Calculated properties

crystal & system & theory & remark & result \\
\hline
SiH$_{2}$Cl* -> SiHCl* + H* on δ-Ni$_{2}$Si(100) with Ni termination, in the b < a < c setting & - & rev-vdW-DF2 & not checked against measurements & reaction energy (each species adsorbed separately) 0.29 eV \\
the reaction Mo(CO)3* → Mo(CO)2* + CO* on Mo(111) & - & RPBE//rev-vdW-DF2 & this method puts whole depositions too far uphill & reaction energy (each species adsorbed separately) 0.66 eV \\
surface reaction between WCl$_{6}$* and SiH$_{3}$* giving WCl$_{5}$* and SiH$_{3}$Cl* on tungsten (110) & - & rev-vdW-DF2 & this method puts whole depositions too far uphill & reaction energy (each species adsorbed separately) -3.15 eV \\
the reaction cyclo[C(C(CH3)2)CH(O)CHC(CH2)CHCH]* + O* → cyclo[C(C(CH2)(CH3))CH(O)CHC(CH2)CHCH]* + OH* on Ru(0001) & - & RPBE//rev-vdW-DF2 & not checked against measurements & reaction energy (each species adsorbed separately) 0.09 eV \\
the reaction Al(CH3CH(CH2)CH3)2(iPr-amd)* → Al(CH3CH(CH2)CH3)(iPr-amd)* + CH3CH(CH2)CH3* on Al/Co-terminated CoAl(110) & iPr-amd: N,N'-diisopropylacetamidinate & r2SCAN+rVV10//rev-vdW-DF2 & this method puts whole depositions too far uphill; the slab's lower magnetic state isn't used & reaction energy (each species adsorbed separately) -1.01 eV \\
the reaction CH3NC(CH3)NCHO* + O* → CH3NC(CH3)NCO* + OH* on Cu(111) & - & r2SCAN+rVV10//rev-vdW-DF2 & not checked against measurements & reaction energy (each species adsorbed separately) 0.16 eV \\
Rh(CH$_{2}$CHCH$_{2}$)(CO)* → Rh(CH$_{2}$CHCH$_{2}$)* + CO* over the Si-terminated (011) facet of RhSi (MnP-type structure, b < a < c) & - & RPBE//rev-vdW-DF2 & this method puts whole depositions too far uphill & reaction energy (each species adsorbed separately) 0.36 eV \\
amorphous HfO2 with 6.7 OH per nm² & reaction [C6H6N]* + HfCl4 → Cl* + [C6H6N]HfCl3 at a full inhibitor layer of aniline (bound by aniline + OH* → C6H6N* + H2O; 4.2 per nm²), 1.19 nm² cell & HSE06-D3(BJ)//r2SCAN+rVV10 & not checked against measurements; one patch of a glass that a learned potential made & reaction energy (from the separated reactants to the adsorbed products) -1.06 eV; reaction energy (from the separated reactants to the separated products) 0.02 eV \\
a-Ta$_{2}$O$_{5}$ (4.7 OH/nm²) & reaction O-H* + hexyne → O-(hexyne·H)* (hexyne = 3-hexyne), 1.27 nm² cell & rev-vdW-DF2//r2SCAN+rVV10 & not checked against measurements; one patch of a glass that a learned potential made; the slab has a lower form & reaction energy (from the separated reactants to the adsorbed products, with the surface annealed) -1.66 eV \\
otherwise H-passivated 4H-SiC(000-1) surface with bilayer-high steps & reaction SiH2(g) → SiH2* (addition to dangling bonds; one Si atom bonds to the bare site) at a bare Si atom at a step's edge, a neighbouring Si bears H, 2.62 nm² cell & r2SCAN+rVV10 & not checked against measurements; a structure isn't fully relaxed & reaction energy (from the separated reactants to the product) -2.74 eV \\
clean TiN(100) & reaction Si2Cl6 → Si(SiCl3)Cl2* + Cl*, 1.16 nm² cell & r2SCAN+rVV10 & not checked against measurements; the product is barely a minimum & reaction energy (from the separated reactants to the adsorbed products) -2.94 eV \\
the reaction (CH3)2NNH2* → N(CH3)2* + NH2* on Rh(111) & - & rev-vdW-DF2 & not checked against measurements & reaction energy (each species adsorbed separately) -1.04 eV \\
reaction MeCpH* → (MeCp)* + H* on Ir(111) & MeCpH: 1-methylcyclopentadiene & RPBE//rev-vdW-DF2 & not checked against measurements & reaction energy (each species adsorbed separately) -0.28 eV \\
SiO$_{2}$(101) surface (α-cristobalite) bearing 4.9 OH/nm² as single silanols & reaction O-Hf(C5H5)(NMe2)2* + NH3 → O-Hf(C5H5)(NH2)(NMe2)* + HNMe2 (co-reactant's ligand exchange; following O-H* + HfCp(NMe2)3 → O-Hf(C5H5)(NMe2)2* + HNMe2; the grafted Hf is bonded to one O of the surface), 1.63 nm² cell & RPBE//r2SCAN+rVV10 & not checked against measurements; other bonds change too & reaction energy (from the separated reactants to the separated products) -0.33 eV; reaction energy (from the separated reactants to the adsorbed products, before desorption) 0.44 eV; desorption energy of the gaseous product -0.77 eV \\
chlorine loss from adsorbed SiBr$_{2}$Cl$_{2}$ (SiBr$_{2}$Cl$_{2}$* → SiBr$_{2}$Cl* + Cl*) on the Mo/Si-terminated (110) slab of tetragonal MoSi$_{2}$ & - & optB88-vdW//rev-vdW-DF2 & not checked against measurements & reaction energy (each species adsorbed separately) -0.54 eV \\
amorphous Si$_{3}$N$_{4}$ with 4.3 NH$_{2}$ and 4.3 NH per 100 Å² of surface & reaction N-H* + MoCl5 → N-MoCl4* + HCl at a full inhibitor layer of methanesulfonic acid (bound by MeSO3H + NH2* → CH3SO3* + NH3; 3.4 per nm²), 1.16 nm² cell & r2SCAN+rVV10 & not checked against measurements; its edge-sharing tetrahedra may be unusually reactive; one patch of a glass that a learned potential made; the slab has a lower form & reaction energy (from the separated reactants to the adsorbed products) -0.44 eV; reaction energy (from the separated reactants to the separated products) -0.08 eV \\
clean C54-TiSi$_{2}$(001) surface & reaction BuSH → C4H9S* + H* (by C-H scission; BuSH = butanethiol), 1.57 nm² cell & rev-vdW-DF2//r2SCAN+rVV10 & not checked against measurements; other bonds change too; the slab has a lower form & reaction energy (from the separated reactants to the adsorbed products) -0.59 eV \\
hydroxylated α-Al2O3(0001), with 15.3 bridging OH per nm² & reaction O-AlMe(OiPr)* → O-AlHMe* + Me2C=O (β-hydride elimination; following O-H* + AlMe2(OiPr) → O-AlMe(OiPr)* + CH4; the grafted Al is bonded to one O and one OH of the surface), 1.37 nm² cell & HSE06-D3(BJ)//r2SCAN+rVV10 & not checked against measurements & reaction energy (to the separated products) 2.54 eV; reaction energy (to the adsorbed products, before desorption) 1.88 eV; desorption energy of the gaseous product 0.66 eV \\
amorphous Si$_{2}$N$_{2}$O with surface coverages of 1.7 nm⁻² for NH$_{2}$, 3.4 nm⁻² for OH and 3.4 nm⁻² for NH & reaction NH2* + BuSH → SBu* + NH3 (BuSH = butanethiol), 1.18 nm² cell & optB88-vdW//r2SCAN+rVV10 & not checked against measurements; its edge-sharing tetrahedra may be unusually reactive; one patch of a glass that a learned potential made; the gaseous product is hardly bound there; the slab has a lower form & reaction energy (from the separated reactants to the adsorbed products) -0.44 eV \\
surface reaction AlHBr$_{2}$* → AlHBr* + Br* on the Al-terminated γ-TiAl(110) surface & - & optB88-vdW//rev-vdW-DF2 & this method puts whole depositions too far uphill & reaction energy (each species adsorbed separately) 0.26 eV \\
SiHOH* dissociation to OH* + SiH* over the Ru/Si-terminated CsCl-type RuSi(110) slab & - & RPBE//rev-vdW-DF2 & not checked against measurements & reaction energy (each species adsorbed separately) 0.83 eV \\
phosphosilicate glass (PSG) with P:Si = 1:8 (Si$_{32}$P$_{4}$O$_{74}$ model) & reaction P-O + HCl → P-Cl + H-O of one molecule with one P-O bond, at one 1.57 Å bond picked as typical, with the attacked P bonded to 4 O, and the leaving O to 1 P and 1 Si at an angle of 134° to the bond & PBE0-D3(BJ) on r2SCAN+rVV10 geometries & the same calculation in r2SCAN+rVV10 missed its lab check on reaction energies; the glass is a bond-switching model & reaction energy (from the free gas and the empty glass, negative if favourable) 0.48 eV \\
surface reaction Mo(NH)(PF$_{3}$)$_{3}$(ads) → MoN(PF$_{3}$)$_{3}$(ads) + H(ads) on the Mo/N-terminated (001) plane of β-Mo$_{2}$N & - & rev-vdW-DF2 & this method puts whole depositions too far uphill; the program warned about an electronic state & reaction energy (each species adsorbed separately) 0.28 eV \\
SiH$_{3}$Cl* dissociation to SiH$_{2}$Cl* + H* on the CoSi$_{2}$(110) surface exposing both Co and Si & - & r2SCAN+rVV10//rev-vdW-DF2 & not checked against measurements & reaction energy (each species adsorbed separately) -1.23 eV \\